DFT results

With PET-MAD-S 1.6 (machine-learned potential), we obtain for Cs2ThBr5I (space group I4mm) (+1.6% uniaxial strain along [100], other dimensions held) a lowest optical phonon at the zone centre (negative if imaginary) of -25.38 cm⁻¹.
With BEEF-vdW, we obtain for Zr3SiC (space group Pm-3m) a lowest optical phonon at the zone centre (negative if imaginary) of 56.34 cm⁻¹.
Calculations on InGeCrF6 (space group P3) (+1.5% uniaxial strain along [11-20], other dimensions held) with rVV10 yield a lowest optical phonon at the zone centre (negative if imaginary) of 49.16 cm⁻¹.
With PET-OMAD-S (machine-learned potential), we obtain for SnHgAg$_{2}$S$_{2}$Se$_{2}$ (space group No. 42) ((001) in-plane biaxial strain of +1.2%) a lowest optical phonon at the zone centre (negative if imaginary) of 21.02 cm⁻¹.